First-principles data

According to ωB97M-V/C-PCM//B3LYP-D4, Zn–S bond cleavage in Zn(OH)(H2O)2-SH (a cluster model of ZnS) by HF in aqueous solution (3 further explicit waters, etchant at 1 mol/L, a path on which the metal first binds the new group) (remark: this method missed its lab check; the metal has fewer neighbors than in many solids, so may react far more easily than its film; the metal may hold too few waters; ωB97M-V's barriers on metals are below measured ones) has a Gibbs free energy of activation ΔG‡ at 25 °C for the greatest climb from the reactants or any previously reached minimum of 65.5 kJ/mol and a base-10 logarithm of the per-bond Eyring rate in s⁻¹ at 25 °C and an etchant concentration of 1 mol L⁻¹ of 1.3.
According to LAK with a full core hole on r²SCAN geometries, the mean spectrum of 8 random O atoms in In-Zn-O in the amorphous phase (In:Zn at. ratio 1:5) (defect-free, quenched sample 2, 1 eV broadening, energy scale calibrated to ZnO's measured peak) (remark: such values missed their lab check; a learned potential made the glass) has an O K-edge absorption onset at a cross section of 0.25 Mb of 531.70 eV, a centroid energy of the O K-edge absorption spectrum between 528 and 548 eV of 538.53 eV, a location of the 1st of 2 maxima in the O K-edge absorption cross-section of 534.4 eV and a photon energy of O K-edge absorption peak 2 of 2 of 536.9 eV.
According to r2SCAN meta-GGA, manganese substituted on an Mo site at the coincidence interface of tetragonal MoSi2(110) with Si-terminated 3C-polytype SiC(111) (one solute atom per 0.71 nm², matched at 4:9 surface cells, rotated by 0.1°, SiC strained by -2% and -2.3%) (remark: not checked against measurements; an idealized interface, with no sites tried inside the SiC) has a lowest segregation energy, referenced to a substitutional site in bulk MoSi2 (negative values favour segregation) of -1.23 eV.
At the CCSD(T)//ωB97X-D3(BJ) level, the protolysis reaction Ti(CH3)Cl3(g) + CH3CH(CH3)OH(g) → Ti(CH3CH(CH3)O)(CH3)Cl2(g) + HCl(g) (remark: the same calculation in ωB97M-V missed its lab check on activation energies; its basis overbinds saddles with such heavy atoms, so the barrier is probably too low) shows a 298 K activation enthalpy for the singlet channel measured from the separated-reactant asymptote of 8.9 kJ/mol.
According to r2SCAN meta-GGA, Cu substituting for Mo at the coincidence interface of tetragonal MoSi2(110) with Ti(0001) (substituting on the most open Mo site, one solute atom per 0.71 nm², matched at 4:9 surface cells, rotated by 0.1°, Ti strained by 2.8% and 2.5%) (remark: not checked against measurements; an idealized interface, with no sites tried inside the Ti) has a ΔE_seg from a substitutional site in bulk MoSi2 (negative = attractive) of -2.61 eV.
At the r2SCAN meta-GGA level, Ta on Hf's site next to interstitial H in monoclinic HfO2 (P21/c) (net spin 0 μB at charge 0 and 1 μB at charge -1) shows a generalized coordinate change ΔQ, charge states 0/-1 of 1.71 amu^½ Å and a maximum ionic displacement between the 0 and -1 charge states of 0.13 Å.
According to RPBE on rescaled r²SCAN geometries, a freestanding 0.44 nm thick membrane with (110) surface orientation, made of tetragonal Os2Al3 (#139) (2 atomic layers) has a DOS at EF of 0.772 states/(eV atom).
At the r²SCAN+rVV10 level, the reaction OH* + EtOH → OEt* + H2O (surface group's replacement) on hydroxylated wurtzite ZnO(0001), with 5.6 bridging OH per nm² (1.08 nm² cell) (remark: not checked against measurements; a barrierless path may exist; a higher saddle may lie on the way; a lower path may exist; the polar slab has an unscreened field; the product isn't quite the equation's; the saddle covers only a later part of the step) shows an Ea from the start of the path of 0.11 eV, a ΔE‡ measured from the infinitely separated reactants of -1.20 eV and an overall reaction barrier, maximum energy rise from any state to a subsequent state, including product desorption of 1.19 eV.
According to HSE06 on r²SCAN geometries, an In atom (bonded to 5 O; to 6 O without the defect; 3.60 Å from the defect) at interstitial H (charge -1; as a hydroxyl; nearest metals In at 2.5 Å, In at 2.5 Å, In at 2.8 Å, In at 3.0 Å and In at 3.3 Å) in In-Ga-O in the amorphous phase (In:Ga at. ratio 3:1) (remark: such values missed their lab check, which had only other elements; a learned potential made the glass; it may ionize in a larger cell; metals trap two of the electrons, and in HSE06 such forms are almost never as stable as charge +1; includes a lasting rearrangement of the glass; the sign means little, as η is near 1) has a ¹¹⁵In NQCC (C_Q) of 148 MHz.
At the r²SCAN-D4//ωB97X-D3(BJ) level, gaseous NiHBrCl2 (remark: spin-contaminated; a species has a lower, rearranged form) shows a spin-state energy of the triplet with respect to the singlet of -0.3 kJ/mol.
According to CCSD(T) with measured sublimation enthalpies, the reaction MoCp2Cl2(g) + 2 AlH3(N(CH3)3)(g) → Mo(s) + 2 AlCl(g) + 2 N(CH3)3(g) + 5/2 CH2CHCCH(g) + 3 H2(g) has a 298 K reaction enthalpy of 6.66 eV.
According to r²SCAN+rVV10, a single Au atom adsorbed on Rh(111) at a biaxial strain of −3% (remark: not checked against measurements; the slab's magnetism may be an artefact) has a lowest-barrier direction's hop activation energy of 0.118 eV.
At the LAK on r²SCAN geometries level, an O atom (neighbours Ga at 1.80 Å (which has 4 O), Ga at 1.81 Å (4 O); 3.35 Å from the defect) at an O vacancy (charge 0; the missing O was bonded to 3 Ga; nearest metals Ga at 1.5 Å, Ga at 1.7 Å, Ga at 2.4 Å, Ga at 3.1 Å and Ga at 3.4 Å) in Ga-Zn-O in the amorphous phase (Ga:Zn at. ratio 5:1) (remark: such values missed their lab check; a learned potential made the glass) shows a C_Q(¹⁷O) of -4.37 MHz and a ηQ of 0.56.
According to binary-encounter-Bethe (BEB) theory on G0W0 levels//ωB97X-D3(BJ), gaseous LuI3 (name: lutetium triiodide) (remark: not checked against measurements) has a ⟨σ_ion v⟩ for Maxwellian electrons at kT_e = 2 eV of 1.1e-15 m³/s, a ⟨σ_ion v⟩ for Maxwellian electrons at kT_e = 3 eV of 7.8e-15 m³/s, a ⟨σ_ion v⟩ for Maxwellian electrons at kT_e = 5 eV of 4.4e-14 m³/s and a ⟨σ_ion v⟩ for Maxwellian electrons at kT_e = 10 eV of 1.9e-13 m³/s.
At the HSE06 ΔSCF level, a Hf atom (bonded to 6 O at 2.00 to 2.21 Å; 3.8 Å from the defect's centre; 5.6 Å into the amorphous HfO2 from the interface) at an O vacancy (charge 0; 6.6 Å into the amorphous HfO2 from the interface) in a stack of HfO2/Si(001) (remark: atoms' shifts narrowly missed their lab check; one small model of the interface; the frozen core made Hf's shifts 21% too large in test molecules) shows a ΔEB(Hf 4f) referenced to the average line position inside the a-HfO2 layer without the defect of -0.42 eV.
According to RPBE on rescaled r²SCAN geometries, an isolated [2-1-10] nanowire with a diameter of 0.74 nm, made of trigonal Cu2Al3 (#164) (12 atoms per repeat, as Al7Cu5) (remark: not checked against measurements; partly reconstructed from the ideal cut) has an energy per atom relative to the bulk crystal at 0 K (excess atoms referenced to Cu metal) of 0.597 eV atom⁻¹ and a nominal-area surface energy γ (0 K, excess atoms at the chemical potential of bulk Cu metal) of 1.17 J/m2.
According to r²SCAN+rVV10, the reaction Nb-O + NH3 → Nb-NH2 + H-O of one molecule with one Nb-O bond in Nb2O5 with an amorphous structure (at one 1.84 Å bond picked for a low transition state, with the attacked Nb bonded to 5 O, and the leaving O to 2 Nb at an angle of 132° to the bond) (remark: this method missed its lab check on reaction energies; a learned potential made the glass; other bonds change too; the search is unsure in glasses with a metal) has a reaction free energy (25 °C, 1 bar of each gas) of -0.64 eV, a reaction free energy (400 °C, 1 bar of each gas) of 0.03 eV and a reaction free energy (900 °C, 1 bar of each gas) of 0.88 eV.
According to LC-ωPBE-D3(BJ)/SMD//B3LYP-D4, Si–C scission (cluster: Si(OH)2F-CH3, model for: low-k OSG, etchant: aq. NH2O⁻) (3 further explicit waters, etchant at 1 mol/L, associative path) (remark: this method missed its lab check) has a Gibbs free energy change from the separated reactants to the product complex at 25 °C of -104.7 kJ/mol.
According to HSE06 hybrid DFT, Co on Ti's site in anatase TiO2 (I41/amd) (net spin 3 μB at charge +2 and 2 μB at charge +1, in a metastable form at charge +1) (remark: the same atoms are lower as another defect; the spin is unsure; the carrier changes its orbital on the way; such barriers missed their lab check, and real ones can be far lower) has a Marcus barrier for electron capture in charge state +2 of 1.37 eV.
According to r²SCAN on HSE06 geometries, substitutional Pd on the Ga site in wurtzite gallium nitride (#186) (charge 0, spin 3/2, about C3v symmetry, nucleus: Ga with 4 N at 1.93 to 1.95 Å, 3.2 Å from the atom with the most spin, mean of 3 alike) (remark: the sign means little, as η is near 1) has an e²qQ/h for ⁶⁹Ga of 4.55 MHz.
According to DFT-LDA, antipolar orthorhombic (Pbca) Hf0.5Zr0.5O2 with La on 6.25% of the cation sites and Ta on 6.25% of the cation sites (clamped to the polar phase's (001) plane at 0% biaxial strain, in its own lowest orientation, one quasi-random Hf14Zr14La2Ta2O64 cell) (remark: not checked against measurements) has a min(apc, bpc, cpc) of 5.007 Å, an intermediate pseudo-cubic cell parameter of 5.035 Å and a longest pseudocubic lattice constant of 5.216 Å.
At the DD-r²SCAN level, a vacancy of Hf in HfZrO4 (Pc) (net spin 0 μB at charge 0 and 1 μB at charge -1) (remark: the same atoms are lower as another defect) shows a charge-state transition level (0/1−) referenced to the VBM of 1.76 eV and a charge-state transition level (0/1−) under the CBM of 4.58 eV.
According to r²SCAN+rVV10, the reaction In(CH3)3(g) → In(CH3)2* + CH3* (dissociative adsorption; In(CH3)2 goes to the P atom and CH3 to the In atom) at two bonded surface atoms (bare In and bare P) on clean InP(110) surface (1.47 nm² cell) (remark: other bonds change too) has a zero-point correction to the activation barrier (from the start of the path) of -0.05 eV, a zero-point energy of the transition state relative to that of the isolated reactants of 0.01 eV and a zero-point correction to the overall reaction energy from separated reactants to product of 0.05 eV.
According to harmonic transition-state theory on RPBE//rev-vdW-DF2, the reaction Mo(PF3)4* → Mo(PF3)3* + PF3* on Si-terminated Mo5Si3(110) (remark: no saddle was found on the path) has a decadic logarithm of the forward rate coefficient in s⁻¹ at 200 °C of -0.3, a decadic logarithm of the forward rate coefficient in s⁻¹ at 300 °C of 1.9, a decadic logarithm of the forward rate coefficient in s⁻¹ at 400 °C of 3.5 and a log10 of the reverse rate coefficient in s⁻¹ per surface site at 300 °C, for unit coverages of the reacting species of -4.1.